{"formula": "YZnPO", "sg": "R-3m", "xc": "HISS", "calculated smallest direct gap [eV]": 2.358}
{"formula": "CoRuAu2", "sg": "I-4m2", "xc": "DFT (r2SCAN)", "net magnetic moment [μB/atom]": 1.05}
{"formula": "Ca2BiNbO6", "sg": "C2/m", "xc": "DFT (PBEsol)", "remark": "without LO-TO splitting", "highest zone-center phonon frequency [cm-1]": 728}
{"formula": "InB3As2Sb2", "sg": "C2", "xc": "HSE12", "mean electron effective mass [m_e]": 0.23}
{"formula": "Hg2Zn3Se4Te", "sg": "R3m", "case": "ε_biax = +1% in the (0001) plane, all other strains zero", "xc": "DFT (r2SCAN)", "energy relative to the unstrained cell [meV/atom]": 1.989, "mean in-plane stress, positive in tension [GPa]": 1.176}
{"formula": "CaLaAuCu", "sg": "Amm2", "case": "using the CaLaPdCu cell parameters", "xc": "DFT (r2SCAN)", "remark": "without LO-TO splitting", "highest zone-center phonon frequency [cm-1]": 187}
{"formula": "ZrCoBi", "sg": "F-43m", "case": "-2% uniaxial strain parallel to [110]", "xc": "DFT (r2SCAN)", "energy relative to the unstrained cell [meV/atom]": 4.090, "uniaxial stress, positive in tension [GPa]": -3.330}
{"formula": "Pd3In", "sg": "Pm-3m", "xc": "WC", "volume [Å³/atom]": 15.9}